DFT results

## BaTe4O9 (space group C2/c), interstitial Ba
r2SCAN with HSE06 band edges results
remark: further charges may be stable
unpaired electrons (charge +2): 0.00
unpaired electrons (charge +1): 1
unpaired electrons (charge 0): 0.00

## LiTiF5 (space group C2/c), Nb on Ti's site
r2SCAN with HSE06 band edges results
remark: further charges may be stable
unpaired electrons (charge +1): 0.00
unpaired electrons (charge 0): 1

## Bi$_{2}$Si$_{3}$O$_{9}$ (space group P6$_{3}$/m, #176), interstitial Bi (Bi$_{\mathrm{i}}$)
r2SCAN with HSE06 band edges results
remark: further charges may be stable
unpaired electrons (charge +3): 0.00
unpaired electrons (charge +2): 1
unpaired electrons (charge +1): 0.00
unpaired electrons (charge -1): 0.00
unpaired electrons (charge -2): 1

## Zn$_{2}$Rb$_{2}$AsP (space group P-6m2, #187), C incorporated on the P sublattice (C$_{\mathrm{P}}$)
r2SCAN+rVV10 with HSE06 band edges results
remark: further charges may be stable
unpaired electrons (charge 0): 1
unpaired electrons (charge -1): 0.00

## BeZn$_{2}$O$_{3}$ (space group Imm2, #44), Be-site vacancy (V$_{\mathrm{Be}}$)
r2SCAN with HSE06 band edges results
remark: further charges may be stable
unpaired electrons (charge +2): 2
unpaired electrons (charge 0): 2
unpaired electrons (charge -1): 1
unpaired electrons (charge -2): 0.00

## Sc$_{3}$YO$_{6}$ (space group Ia-3, #206), O-site vacancy (V$_{\mathrm{O}}$)
r2SCAN with HSE06 band edges results
remark: further charges may be stable
unpaired electrons (charge +2): 0.00
unpaired electrons (charge +1): 1
unpaired electrons (charge 0): 0.00

## inverse spinel magnesium gallate (space group Imma, #74), N incorporated on the O sublattice (N$_{\mathrm{O}}$), site 8i at 0.24 0.25 0.0
r2SCAN with HSE06 band edges results
unpaired electrons (charge +1): 2
unpaired electrons (charge 0): 1
unpaired electrons (charge -1): 0.00

## scheelite-type calcium molybdate (space group I4$_{1}$/a, #88), Ca-on-Mo antisite defect (Ca$_{\mathrm{Mo}}$)
r2SCAN with HSE06 band edges results
unpaired electrons (charge +3): 1
unpaired electrons (charge +2): 2
unpaired electrons (charge +1): 1
unpaired electrons (charge 0): 0.00
unpaired electrons (charge -1): 1
unpaired electrons (charge -2): 0.00

## stannite SnBeCu$_{2}$S$_{4}$, Sn-site vacancy (V$_{\mathrm{Sn}}$)
r2SCAN with HSE06 band edges results
remark: further charges may be stable
unpaired electrons (charge +1): 1

## Ca$_{3}$Si$_{8}$P$_{14}$ (space group P2$_{1}$/c, #14), N incorporated on the P sublattice (N$_{\mathrm{P}}$), site 4e at 0.42 0.68 0.72
r2SCAN with HSE06 band edges results
unpaired electrons (charge +1): 1
unpaired electrons (charge 0): 0.00
unpaired electrons (charge -2): 0.00

## Cd$_{5}$TeS$_{4}$ (space group I-4m2, #119), N incorporated on the Te sublattice (N$_{\mathrm{Te}}$)
r2SCAN+rVV10 with HSE06 band edges results
remark: further charges may be stable
unpaired electrons (charge 0): 1
unpaired electrons (charge -1): 0.00

## ScInSe2 (space group R3m), Ni on Sc's site
r2SCAN+rVV10 with HSE06 band edges results
remark: further charges may be stable
unpaired electrons (charge -1): 2
unpaired electrons (charge -3): 0.00

## Cu$_{3}$P$_{4}$S$_{3}$Br$_{3}$ (space group Pnma, #62), Se incorporated on the Br sublattice (Se$_{\mathrm{Br}}$), site 8d at 0.2 0.05 0.84
r2SCAN with HSE06 band edges results
remark: further charges may be stable
unpaired electrons (charge 0): 1
unpaired electrons (charge -1): 0.00

## GaNi$_{2}$Ti$_{2}$Sb (space group I-42d, #122), N incorporated on the Sb sublattice (N$_{\mathrm{Sb}}$)
r2SCAN with HSE06 band edges results
remark: further charges may be stable
unpaired electrons (charge 0): 0.00
unpaired electrons (charge -1): 1

## AlVO$_{4}$ (aluminium vanadate) (space group I-4, #82), vanadium-on-Al antisite defect
r2SCAN with HSE06 band edges results
remark: further charges may be stable
unpaired electrons (charge +2): 0.00
unpaired electrons (charge +1): 1
unpaired electrons (charge 0): 2

## Au$_{2}$SrO$_{4}$ (space group I4$_{1}$/a, #88), Sr-on-Au antisite defect (Sr$_{\mathrm{Au}}$)
r2SCAN with HSE06 band edges results
remark: further charges may be stable
unpaired electrons (charge 0): 1
unpaired electrons (charge -1): 0.00

## columbite-type magnesium metavanadate (space group Pbcn, #60), Al incorporated on the Mg sublattice (Al$_{\mathrm{Mg}}$)
r2SCAN with HSE06 band edges results
remark: further charges may be stable
unpaired electrons (charge +1): 0.00
unpaired electrons (charge 0): 1

## Tl$_{3}$BSe$_{3}$ (space group P2$_{1}$/m, #11), B-on-Se antisite defect (B$_{\mathrm{Se}}$), site 4f at 0.25 0.58 0.17
r2SCAN+rVV10 with HSE06 band edges results
remark: From another starting structure this defect rearranged the whole cell, so a lower form exists, its energies are upper limits, and its levels may be wrong
unpaired electrons (charge +1): 0.00
unpaired electrons (charge 0): 1
unpaired electrons (charge -1): 0.00

## Cd2Sn2AsP3 (space group C2), P vacancy, site 4c at 0.25 0.26 0.74
r2SCAN+rVV10 with HSE06 band edges results
remark: further charges may be stable
unpaired electrons (charge +1): 0.00
unpaired electrons (charge 0): 1
unpaired electrons (charge -1): 0.00

## 2H-tungsten disulfide, Si interstitial (Si$_{\mathrm{i}}$)
r2SCAN+rVV10 with HSE06 band edges results
unpaired electrons (charge +2): 0.00
unpaired electrons (charge +1): 1
unpaired electrons (charge 0): 0.00
unpaired electrons (charge -2): 0.00

## 2H-tin disulfide (space group P-3m1, #164), Cl incorporated on the S sublattice (Cl$_{\mathrm{S}}$)
r2SCAN+rVV10 with HSE06 band edges results
remark: further charges may be stable
unpaired electrons (charge +1): 0.00
unpaired electrons (charge 0): 1

## Sr2P2S6 (space group P21/c), Sr vacancy
r2SCAN with HSE06 band edges results
remark: further charges may be stable
unpaired electrons (charge +1): 1
unpaired electrons (charge -2): 0.00

## AlSb (aluminum antimonide), Sn incorporated on the Sb sublattice (Sn$_{\mathrm{Sb}}$)
r2SCAN+rVV10 with HSE06 band edges results
remark: further charges may be stable
unpaired electrons (charge 0): 1
unpaired electrons (charge -1): 0.00

## ScBiSr$_{2}$O$_{6}$ (space group P2$_{1}$/c, #14), Sn incorporated on the Bi sublattice (Sn$_{\mathrm{Bi}}$)
r2SCAN with HSE06 band edges results
unpaired electrons (charge +1): 0.00
unpaired electrons (charge 0): 1
unpaired electrons (charge -1): 0.00